Simulation summary

triclinic Ti2O9P2 [No. 2], tantalum substituting for titanium (Ta_Ti), 2i site at (0.28, 0.77, 0.15) / r2SCAN with HSE06 band edges (remark: further charges may be stable) / unpaired electron number in the q = +1 state: 0.00 / unpaired electron number in the q = 0 state: 1
orthorhombic ordered GeSe0.75S0.25 [No. 31], (110) face, terminated by GeS over GeSe, from the bulk band edges / r²SCAN / ionization potential: 4.77 eV
CuIn2PS2 [I-4m2], Mg on In's site, in the growth that favours it most / r2SCAN with HSE06 band edges / E_form (E_F at midgap): 1.08 eV
α-quartz silica, gallium-phosphorus pair (Ga_Si–P_Si) / HSE06 / association energy for p-type limit, E_F = E_v (positive if bound): 0.37 eV / association energy for E_F = E_v + E_g/2 (positive if bound): 1.43 eV / association energy for neutral defects (positive if bound): 6.44 eV